When an O atom (bonded to 1 In and 2 Ga at 1.84 to 2.16 Å) (the lower in coupling of 2 such) in amorphous InGaO_x (In/Ga = 1/2) (defect-free, melt-quenched sample 5) is calculated with r2SCAN (remark: such values missed their lab check; a learned potential made the glass), the ¹⁷O quadrupolar coupling constant C_Q is 3.86 MHz and the asymmetry ηQ of the quadrupole coupling tensor is 0.33. When an O atom (bonded to 3 Ga at 1.85 to 2.05 Å) in amorphous Ga-Zn oxide (Ga:Zn = 5:1) (defect-free, quenched sample 7) is calculated with r2SCAN (remark: such values missed their lab check; a learned potential made the glass), the ¹⁷O quadrupolar coupling constant C_Q is 5.87 MHz and the asymmetry ηQ of the quadrupole coupling tensor is 0.20. We ran LAK on r2SCAN geometries on an O atom (bonded to 3 In and 1 Zn; to 4 In without the defect; 3.21 Å from the defect) at interstitial H (charge +1; as a hydroxyl; nearest metals In at 2.7 Å, Zn at 2.7 Å, In at 2.8 Å, In at 2.9 Å and In at 3.2 Å) in amorphous InZnO_x (In/Zn = 5/1) (remark: such values missed their lab check; a learned potential made the glass; includes a lasting rearrangement of the glass) and found that its ¹⁷O quadrupolar coupling constant C_Q is 3.25 MHz. When an O atom (bonded to 3 Ga at 1.80 to 2.01 Å) in amorphous InGaO_x (In/Ga = 1/5) (defect-free, melt-quenched sample 7) is calculated with r2SCAN (remark: such values missed their lab check; a learned potential made the glass), the ¹⁷O quadrupolar coupling constant C_Q is 5.74 MHz and the asymmetry ηQ of the quadrupole coupling tensor is 0.89. We ran HSE06 on r2SCAN geometries on an O atom (bonded to 1 In, 1 Ga and 2 Zn; 3.03 Å from the defect) at an O vacancy holding two H (charge 0; as two H on metals; the missing O was bonded to 4 Zn; nearest metals Zn at 1.9 Å, Zn at 1.9 Å, Zn at 1.9 Å, Zn at 2.2 Å and Ga at 3.5 Å) in amorphous indium gallium zinc oxide with an atomic ratio of In:Ga:Zn = 5:1:6 (remark: such values missed their lab check; a learned potential made the glass) and found that its ¹⁷O quadrupolar coupling constant C_Q is 2.14 MHz. When an O atom (bonded to 3 In and 1 Zn; 2.65 Å from the defect) at an O vacancy holding one H (charge -1; as H on metal; the missing O was bonded to 3 In and 1 Zn; nearest metals In at 2.1 Å, In at 2.1 Å, Zn at 2.2 Å, In at 2.6 Å and Zn at 3.7 Å) in amorphous indium gallium zinc oxide with an atomic ratio of In:Ga:Zn = 10:1:1 is calculated with r2SCAN (remark: such values missed their lab check; a learned potential made the glass; it may ionize in a larger cell; metals trap two of the electrons, and in HSE06 such forms are almost never as stable as charge +1), the ¹⁷O quadrupolar coupling constant C_Q is 2.07 MHz and the asymmetry ηQ of the quadrupole coupling tensor is 0.46. We ran HSE06 on r2SCAN geometries on an O atom (bonded to 2 In and 1 Ga; 3.01 Å from the defect) at an O vacancy (charge +2; the missing O was bonded to 2 Ga and 1 Zn; nearest metals Ga at 1.9 Å, Zn at 2.1 Å, Ga at 2.6 Å, Ga at 3.2 Å and Zn at 3.3 Å) in amorphous indium gallium zinc oxide with an atomic ratio of In:Ga:Zn = 1:3:2 (remark: such values missed their lab check; a learned potential made the glass) and found that its ¹⁷O quadrupolar coupling constant C_Q is 4.17 MHz. We ran LAK on r2SCAN geometries on an O atom (bonded to 2 In and 2 Zn; to 2 In and 1 Zn without the defect; 2.64 Å from the defect) at an O vacancy holding two H (charge 0; as two H on metals; the missing O was bonded to 4 In; nearest metals In at 2.2 Å, In at 2.3 Å, In at 2.4 Å, In at 2.8 Å and Zn at 3.0 Å) in amorphous indium gallium zinc oxide with an atomic ratio of In:Ga:Zn = 2:1:3 (remark: such values missed their lab check; a learned potential made the glass) and found that its ¹⁷O quadrupolar coupling constant C_Q is -1.65 MHz. We ran HSE06 on r2SCAN geometries on an O atom (bonded to 2 Ga and 1 Zn; 2.85 Å from the defect) at an O vacancy holding one H (charge -1; as H on metal; the missing O was bonded to 3 Ga; nearest metals Ga at 1.7 Å, Ga at 1.8 Å, Ga at 2.2 Å, Zn at 2.9 Å and Ga at 3.1 Å) in amorphous Ga-Zn oxide (Ga:Zn = 2:1) (remark: such values missed their lab check; a learned potential made the glass; metals trap two of the electrons; the sign means little, as η is near 1) and found that its ¹⁷O quadrupolar coupling constant C_Q is 4.37 MHz. When an O atom (bonded to 4 In; 3.00 Å from the defect) at interstitial H (charge -1; as H on metal; nearest metals Ga at 1.5 Å, In at 2.5 Å, Ga at 2.6 Å, Ga at 3.1 Å and In at 3.4 Å) in amorphous InGaO_x (In/Ga = 2/1) is calculated with LAK on r2SCAN geometries (remark: such values missed their lab check; a learned potential made the glass; usually not the lowest form at this charge; includes a lasting rearrangement of the glass), the ¹⁷O quadrupolar coupling constant C_Q is 2.88 MHz. We ran LAK on r2SCAN geometries on an O atom (bonded to 2 In and 1 Zn; to 2 In and 2 Zn without the defect; 2.85 Å from the defect) at interstitial H (charge -1; as H on metal; nearest metals Zn at 1.8 Å, In at 1.9 Å, In at 2.3 Å, Zn at 2.8 Å and Zn at 3.2 Å) in amorphous InZnO_x (In/Zn = 1/2) (remark: such values missed their lab check; a learned potential made the glass; usually not the lowest form at this charge; includes a lasting rearrangement of the glass) and found that its ¹⁷O quadrupolar coupling constant C_Q is 3.80 MHz. We ran LAK on r2SCAN geometries on an O atom (bonded to 1 In and 2 Zn; 2.76 Å from the defect) at interstitial H (charge +1; as a hydroxyl; nearest metals Zn at 2.3 Å, Zn at 2.3 Å, Zn at 2.6 Å, Zn at 2.9 Å and In at 3.0 Å) in amorphous InZnO_x (In/Zn = 1/1) (remark: such values missed their lab check; a learned potential made the glass) and found that its ¹⁷O quadrupolar coupling constant C_Q is 4.55 MHz. When an O atom (bonded to 1 Ga and 3 Zn; 3.04 Å from the defect) at interstitial H (charge -1; as a hydroxyl; nearest metals Ga at 2.2 Å, Ga at 2.5 Å, Zn at 2.6 Å, Zn at 2.6 Å and Zn at 2.9 Å) in amorphous GaZnO_x (Ga/Zn = 1/5) is calculated with LAK on r2SCAN geometries (remark: such values missed their lab check; a learned potential made the glass; it may ionize in a larger cell; metals trap two of the electrons, and in HSE06 such forms are almost never as stable as charge +1), the ¹⁷O quadrupolar coupling constant C_Q is 3.01 MHz. When an O atom (bonded to 2 Ga and 2 Zn; 3.27 Å from the defect) at an O vacancy with one H 2.1 Å away (charge -1; as H on metal; the missing O was bonded to 2 In, 1 Ga and 1 Zn; the metals nearest to the vacant site are In at 1.3 Å, In at 2.1 Å, Ga at 2.3 Å, Zn at 2.7 Å and Ga at 3.4 Å) in amorphous InGaZnO₄ quenched at 3 K/ps is calculated with r2SCAN (remark: such values missed their lab check; a learned potential made the glass; metals trap two of the electrons, and in HSE06 such forms are almost never as stable as charge +1), the ¹⁷O quadrupolar coupling constant C_Q is 2.65 MHz and the asymmetry ηQ of the quadrupole coupling tensor is 0.64. We ran r2SCAN on an O atom (bonded to 3 In and 1 Ga; 2.91 Å from the defect) at an O vacancy holding one H (charge +1; as H on metal; the missing O was bonded to 2 In and 2 Ga; nearest metals Ga at 1.9 Å, In at 2.3 Å, Ga at 2.4 Å, In at 2.5 Å and Ga at 3.4 Å) in amorphous InGaO_x (In/Ga = 3/1) (remark: such values missed their lab check; a learned potential made the glass; the structure isn't a minimum in HSE06; includes a lasting rearrangement of the glass; the sign means little, as η is near 1) and found that its ¹⁷O quadrupolar coupling constant C_Q is -2.90 MHz and its asymmetry ηQ of the quadrupole coupling tensor is 0.93. When an O atom (bonded to 3 In and 1 Zn; 3.55 Å from the defect) at an O vacancy (charge 0; the missing O was bonded to 3 In and 1 Zn; nearest metals In at 1.7 Å, Zn at 1.8 Å, In at 2.1 Å, In at 2.6 Å and Zn at 3.5 Å) in amorphous indium gallium zinc oxide with an atomic ratio of In:Ga:Zn = 2:1:2 is calculated with r2SCAN (remark: such values missed their lab check; a learned potential made the glass), the ¹⁷O quadrupolar coupling constant C_Q is -1.90 MHz and the asymmetry ηQ of the quadrupole coupling tensor is 0.72. When an O atom (bonded to 2 In and 2 Zn; 2.41 Å from the defect) at interstitial H (charge -1; as a hydroxyl; nearest metals Zn at 2.4 Å, Zn at 2.7 Å, In at 2.7 Å, In at 2.9 Å and In at 2.9 Å) in amorphous indium gallium zinc oxide with an atomic ratio of In:Ga:Zn = 3:1:1 is calculated with r2SCAN (remark: such values missed their lab check; a learned potential made the glass; metals trap two of the electrons, and in HSE06 such forms are almost never as stable as charge +1; includes a lasting rearrangement of the glass), the ¹⁷O quadrupolar coupling constant C_Q is 2.59 MHz and the asymmetry ηQ of the quadrupole coupling tensor is 0.79. We ran r2SCAN on an O atom (bonded to 4 Zn; 3.33 Å from the defect) at an O vacancy (charge 0; the missing O was bonded to 1 Ga and 3 Zn; nearest metals Ga at 1.4 Å, Zn at 1.6 Å, Zn at 2.2 Å, Zn at 2.3 Å and Zn at 3.2 Å) in amorphous Ga-Zn oxide (Ga:Zn = 1:2) (remark: such values missed their lab check; a learned potential made the glass; the sign means little, as η is near 1) and found that its ¹⁷O quadrupolar coupling constant C_Q is -1.94 MHz and its asymmetry ηQ of the quadrupole coupling tensor is 0.92. We ran HSE06 on r2SCAN geometries on an O atom (bonded to 2 In and 2 Zn; to 2 In and 1 Zn without the defect; 3.96 Å from the defect) at an O vacancy holding two H (charge +2; as one H on metal and a hydroxyl; the missing O was bonded to 2 In and 2 Zn; nearest metals Zn at 1.9 Å, In at 2.2 Å, In at 2.5 Å, Zn at 2.6 Å and Ga at 3.3 Å) in amorphous indium gallium zinc oxide with an atomic ratio of In:Ga:Zn = 1:1:2 (remark: such values missed their lab check; a learned potential made the glass) and found that its ¹⁷O quadrupolar coupling constant C_Q is 2.17 MHz. We ran r2SCAN on an O atom (bonded to 1 In, 1 Ga and 2 Zn at 1.82 to 2.36 Å) in amorphous indium gallium zinc oxide with an atomic ratio of In:Ga:Zn = 3:2:1 (defect-free, melt-quenched sample 8) (remark: such values missed their lab check; a learned potential made the glass) and found that its ¹⁷O quadrupolar coupling constant C_Q is -2.86 MHz and its asymmetry ηQ of the quadrupole coupling tensor is 0.25. We ran HSE06 on r2SCAN geometries on an O atom (bonded to 2 In and 1 Zn; 2.97 Å from the defect) at an O vacancy (charge 0; the missing O was bonded to 2 Ga and 1 Zn; nearest metals Ga at 0.9 Å, Ga at 2.0 Å, Zn at 2.2 Å, Zn at 2.9 Å and Ga at 3.2 Å) in amorphous indium gallium zinc oxide with an atomic ratio of In:Ga:Zn = 2:3:1 (remark: such values missed their lab check; a learned potential made the glass; includes a lasting rearrangement of the glass) and found that its ¹⁷O quadrupolar coupling constant C_Q is 6.15 MHz. We ran HSE06 on r2SCAN geometries on an O atom (bonded to 1 In, 1 Ga and 1 Zn; 2.92 Å from the defect) at an O vacancy holding two H (charge 0; as two H on metals; the missing O was bonded to 1 In, 1 Ga and 2 Zn; nearest metals Ga at 1.8 Å, Zn at 2.1 Å, In at 2.4 Å, Zn at 2.6 Å and Ga at 3.3 Å) in amorphous indium gallium zinc oxide with an atomic ratio of In:Ga:Zn = 1:1:4 (remark: such values missed their lab check; a learned potential made the glass) and found that its ¹⁷O quadrupolar coupling constant C_Q is 5.18 MHz. When an O atom (bonded to 1 Ga and 2 Zn; 3.93 Å from the defect) at an O vacancy (charge +2; the missing O was bonded to 4 Zn; nearest metals Zn at 2.3 Å, Zn at 2.5 Å, Zn at 2.7 Å, Zn at 2.7 Å and Ga at 3.3 Å) in amorphous GaZnO_x (Ga/Zn = 1/1) is calculated with HSE06 on r2SCAN geometries (remark: such values missed their lab check; a learned potential made the glass), the ¹⁷O quadrupolar coupling constant C_Q is 5.30 MHz. When an O atom (bonded to 1 In, 1 Ga and 2 Zn; 2.97 Å from the defect) at interstitial H (charge +1; as a hydroxyl; nearest metals Zn at 2.3 Å, Zn at 2.5 Å, Zn at 2.8 Å, Ga at 3.1 Å and Zn at 3.1 Å) in amorphous In-Ga-Zn oxide (In:Ga:Zn = 3:1:2) is calculated with LAK on r2SCAN geometries (remark: such values missed their lab check; a learned potential made the glass; the sign means little, as η is near 1), the ¹⁷O quadrupolar coupling constant C_Q is 2.92 MHz. When an O atom (bonded to 4 In; 3.27 Å from the defect) at an O vacancy holding one H (charge +1; as H on metal; the missing O was bonded to 2 In and 2 Zn; nearest metals Zn at 2.2 Å, Zn at 2.3 Å, In at 2.3 Å, In at 2.6 Å and In at 3.0 Å) in amorphous In-Zn oxide (In:Zn = 2:1) is calculated with LAK on r2SCAN geometries (remark: such values missed their lab check; a learned potential made the glass), the ¹⁷O quadrupolar coupling constant C_Q is -1.55 MHz. We ran HSE06 on r2SCAN geometries on an O atom (bonded to 2 Ga and 1 Zn at 1.78 to 2.22 Å) in amorphous In-Ga-Zn oxide (In:Ga:Zn = 1:4:1) (defect-free, quenched sample 5) (remark: such values missed their lab check; a learned potential made the glass) and found that its ¹⁷O quadrupolar coupling constant C_Q is 5.29 MHz. We ran LAK on r2SCAN geometries on an O atom (bonded to 1 In and 2 Ga; 3.26 Å from the defect) at an O vacancy (charge +2; the missing O was bonded to 3 Ga; nearest metals Ga at 2.0 Å, Ga at 2.2 Å, Ga at 2.3 Å, Ga at 3.2 Å and In at 3.5 Å) in amorphous InGaO_x (In/Ga = 1/1) (remark: such values missed their lab check; a learned potential made the glass) and found that its ¹⁷O quadrupolar coupling constant C_Q is 5.04 MHz. We ran r2SCAN on an O atom (bonded to 1 In, 1 Ga and 1 Zn at 1.81 to 2.12 Å) in amorphous indium gallium zinc oxide with an atomic ratio of In:Ga:Zn = 1:2:1 (defect-free, melt-quenched sample 5) (remark: such values missed their lab check; a learned potential made the glass) and found that its ¹⁷O quadrupolar coupling constant C_Q is 3.97 MHz and its asymmetry ηQ of the quadrupole coupling tensor is 0.61. When an O atom (bonded to 3 Ga; 2.60 Å from the defect) at interstitial H (charge -1; as a hydroxyl; nearest metals Ga at 2.5 Å, Ga at 2.5 Å, Ga at 2.7 Å, Ga at 2.9 Å and Ga at 3.1 Å) in Ga₂O₃ in the amorphous phase is calculated with r2SCAN (remark: such values missed their lab check; a learned potential made the glass; metals trap two of the electrons), the ¹⁷O quadrupolar coupling constant C_Q is 5.46 MHz and the asymmetry ηQ of the quadrupole coupling tensor is 0.18. When an O atom (bonded to 1 In and 3 Zn; 3.03 Å from the defect) at an O vacancy with one H 3.2 Å away (charge -1; as H on metal; the missing O was bonded to 4 Zn; the metals nearest to the vacant site are Zn at 1.5 Å, Zn at 1.6 Å, Zn at 2.0 Å, Zn at 2.7 Å and Zn at 3.2 Å) in amorphous InZnO_x (In/Zn = 1/3) is calculated with HSE06 on r2SCAN geometries (remark: such values missed their lab check; a learned potential made the glass; it may ionize in a larger cell; metals trap two of the electrons, and in HSE06 such forms are almost never as stable as charge +1), the ¹⁷O quadrupolar coupling constant C_Q is -2.55 MHz. When an O atom (bonded to 4 Zn; 3.95 Å from the defect) at an O vacancy (charge +2; the missing O was bonded to 2 In and 2 Zn; nearest metals Zn at 2.3 Å, Zn at 2.4 Å, In at 2.4 Å, In at 2.7 Å and Zn at 2.9 Å) in amorphous InZnO_x (In/Zn = 1/5) is calculated with LAK on r2SCAN geometries (remark: such values missed their lab check; a learned potential made the glass), the ¹⁷O quadrupolar coupling constant C_Q is -1.84 MHz. When an O atom (bonded to 4 In; 2.59 Å from the defect) at interstitial H (charge -1; as H on metal; nearest metals In at 1.9 Å, In at 2.0 Å, In at 2.9 Å, In at 3.3 Å and In at 3.4 Å) in In₂O₃ in the amorphous phase is calculated with HSE06 on r2SCAN geometries (remark: such values missed their lab check; a learned potential made the glass; the structure isn't a minimum in HSE06; usually not the lowest form at this charge), the ¹⁷O quadrupolar coupling constant C_Q is 2.76 MHz.